DyHoErYO6 (Ibca); r2SCAN meta-GGA; E_f -3.92 eV atom⁻¹